Computed values

Compound & Case & Method & Remark & Result \\
\hline
amorphous indium gallium zinc oxide with an atomic ratio of In:Ga:Zn = 1:1:2 & O atom (bonded to 2 Ga and 1 Zn; 2.77 Å from the defect) at interstitial H (charge -1; as a hydroxyl; nearest metals Zn at 2.4 Å, Ga at 2.6 Å, Ga at 2.7 Å, Zn at 3.0 Å and Ga at 3.0 Å) & r2SCAN & not checked against measurements; a learned potential made the glass; metals trap two of the electrons, and in HSE06 such forms are almost never as stable as charge +1; without the cell's charged background, about 0.2 eV higher per unit of positive charge; with the core hole its sign may differ & initial-state O 1s binding-energy shift (relative to its element's mean in the defect-free film) 0.09 eV; initial-state O 1s binding-energy shift (relative to the same atom without the defect) -0.22 eV \\
decomposition of adsorbed SiH$_3$N(C(CH$_3$)(NCH(CH$_3$)$_2$))(CH(CH$_3$)$_2$) to adsorbed SiH$_2$N(C(CH$_3$)(NCH(CH$_3$)$_2$))(CH(CH$_3$)$_2$) and an adsorbed hydrogen atom on the Ni/Si-terminated (111) surface of NiSi & - & optB88-vdW//rev-vdW-DF2 & not checked against measurements & reaction energy (each species adsorbed separately) -1.36 eV \\
the reaction CH2C(CH)CH2* → CH2C(C)CH2* + H* on Ru(0001) & - & r²SCAN+rVV10//rev-vdW-DF2 & not checked against measurements & reaction energy (each species adsorbed separately) -0.38 eV \\
slab of Si(001) with an otherwise unterminated 2×1 surface & band of the Ge-H stretch of GeH bonded to three Si (one mode per cell) at the reacting site before the step Cl* + H* → HCl(g) (at the two atoms of one dimer (Si-Cl and Ge-H)), A$_{cell}$ = 2.4 nm² & r²SCAN+rVV10 & - & mean length of the stretching bonds 1.536 Å; Cartesian force constant between the bond's two atoms (along the bond) 15.3 eV/Å² \\